Calculated properties

Formula; Space group; Case; Theory; Strain-induced change in total energy [meV/atom]; Uniaxial stress σ (positive in tension) [GPa]
Hg2STe; P3m1; -1% uniaxial strain along [0001]; PW91; 0.578; -0.549